DFT results

When a sheet of Mo1 S2 Se1 Te1 W1 (uniaxial Δa/a_0 = +1.6%, with a the shortest lattice vector) is calculated with PBEsol (remark: doubtful), the electron affinity is 4.51 eV.